Computed values

| formula | symmetry | case | method | remark | result |
|---|---|---|---|---|---|
| a 2-atom Ag cluster on Si(111), with one CH3 on each top Si atom | - | lowest flat-lying form | r²SCAN+rVV10 | the flat form may be barely stable, or a saddle | minimum Ag–Ag distance within the cluster 2.54 angstrom; nearest-neighbor distance to a surface H atom 2.71 angstrom; Σq_Bader over the cluster atoms 0.04 e; μ$_{spin}$(cluster), Hirshfeld 0.0 μ_B; energy to detach the cluster from the support with its shape held frozen (positive if bound) 0.36 eV |
| α-cristobalite SiO$_2$(101) surface with a single-silanol density of 4.9 nm⁻² | - | reaction O-SiMe3* + H → O-SiMe2(CH2)* + H2 (hydrogen abstraction by a radical; following O-H* + SiMe3(NMe2) → O-SiMe3* + HNMe2; the grafted Si is bonded to one O of the surface), surface cell area 1.63 nm² | r²SCAN+rVV10 | not checked against measurements | adsorption energy prior to reaction, negative for binding -0.04 eV; net reaction energy including product desorption, from separated reactants to separated products -0.21 eV; energy change from separated reactants to products still adsorbed on the surface -0.23 eV; desorption energy of the gaseous product 0.02 eV |
| rutile SnO2 | P42/mnm | interstitial Si, with the pure elements as reservoirs | HSE06 hybrid DFT | a lower state may be missing; not checked against measurements | formation energy (E$_F$ = E$_g$/2) -4.12 eV; most stable charge state with the Fermi level at midgap 4 e; formation energy at the VBM for charge state +4 -9.85 eV |
| amorphous InGaZnO$_4$ | - | O atom (bonded to 2 In and 1 Zn; 3.34 Å from the defect) at an O vacancy (charge 0; the missing O was bonded to 2 In and 2 Zn; nearest metals In at 1.4 Å, Zn at 1.8 Å, In at 2.4 Å, Zn at 2.8 Å and In at 3.8 Å) | HSE06 on r²SCAN geometries | such values missed their lab check; a learned potential made the glass | ¹⁷O quadrupolar coupling constant C_Q -2.39 MHz |
| wurtzite Al$_{0.83}$Sc$_{0.17}$N with 8.33% Y on the cation sublattice | - | zero external stress, random alloy modelled by one Al$_{36}$Sc$_8$Y$_4$N$_{48}$ SQS | r2SCAN meta-GGA | - | longitudinal bulk acoustic wave velocity along the c axis, open circuit 9.07 km s⁻¹ |
| amorphous indium gallium zinc oxide with an atomic ratio of In:Ga:Zn = 5:1:3 | - | O atom (bonded to 3 In; to 3 In and 1 Zn without the defect; 2.19 Å from the defect) at an O vacancy (charge +2; the missing O was bonded to 3 In; nearest metals In at 2.1 Å, In at 2.4 Å, In at 2.5 Å, Ga at 3.1 Å and Zn at 3.5 Å) | r2SCAN meta-GGA | not checked against measurements; a learned potential made the glass; without the cell's charged background, about 0.2 eV higher per unit of positive charge; with the core hole its sign may differ | initial-state O 1s binding energy relative to the average for oxygen in the defect-free film 0.28 eV; initial-state oxygen 1s core-electron binding energy minus that of the same atom without the defect 0.65 eV |
| CoCl2(10-14) with one added CoCl2 unit | - | reaction Co(py)2* + 2 Cl* → CoCl2(py)2(g) (py = pyridine) at the added Co atom (originally bonded to 4 Cl), 1.49 nm² cell | ωB97M-V//r²SCAN+rVV10 | not checked against measurements | desorption energy (E$_{des}$) of the etch product 1.81 eV |
| gaseous WF4(NHMe) | - | name: tetrafluoro(methylamido)tungsten | ωB97M-V//ωB97X-D3(BJ) | not checked against measurements | adiabatic IE 8.32 eV |
| threefold-coordinated Ga atom with one dangling bond and three N neighbours, near the interface between Al$_2$O$_3$ and Al$_{0.25}$Ga$_{0.75}$N(0001) | - | 0.9 Å into the Al0.25Ga0.75N from interface 1, the Ga face, (0001), of Al0.25Ga0.75N against Al2O3, total charge 0, reaction: Ga• + HF → Ga-F + H | HSE06 hybrid DFT | one path at one site in one model; the released atom ends up bonded, not free; the reactants have a lower arrangement; not checked against measurements | ΔE$_{IS}$ vs. DB⁰ + HF(g) 0.48 eV |
| Mo(HF)NF* dissociation to MoNF* + HF* on β-Mo$_2$N(001) (Mo/N termination) | - | - | harmonic transition-state theory on rev-vdW-DF2 | this method missed its lab check on barriers; a lower minimum than the products' lies just after the saddle; no saddle, as the path falls straight to the products | 300 °C reverse rate constant per site at unit coverages, log10(k/s⁻¹) 9.1 |
| CaF2 | Fm-3m | Na on Ca's site, charge -1, atom: F with 3 Ca at 2.30 Å and 1 Na at 2.43 Å, 2.4 Å from the defect | r2SCAN meta-GGA | - | ground-state partial charge on fluorine from Bader analysis -0.84 e; F Bader charge variation ΔQ with respect to the perfect lattice 0.01 e |
| gaseous Cr(CO)5 | - | name: pentacarbonylchromium | ωB97M-V//ωB97X-D3(BJ) | not checked against measurements; the double hybrid and the other functionals disagree | vertical electron affinity EA_v 1.62 eV |